Crystal, Space group, System, Method, Remark, Result, observed
V2SSe2, "P-3m1, trigonal", -, rSCAN, -, density of states within about 0.2 eV of the Fermi level 0.703 states/eV per atom; spin polarisation near the Fermi level 100 %; largest spin moment on one atom 2.007 μB, -
AlScFe2O6, "R3, rhombohedral", -, DFT-PBE, doubtful, hole mass (harmonic mean over directions) 2.821 m_e, -
Ge-III, -, -, GFN1-xTB (tight binding), -, bulk modulus 59 GPa, "bulk modulus 76 GPa (Ge-III, st12, pressure derivative fixed at 5, compression)"
GaAlP2, Cm, +1% biaxial strain in the (010) plane, GFN1-xTB (tight binding), -, "energy relative to the unstrained cell 1.915 meV/atom; mean in-plane stress, positive in tension 1.389 GPa", -